DFT results

Compound; Symmetry; Functional; Computed band gap [eV]
AlScIn2N4; C2/m, monoclinic; WC; 1.50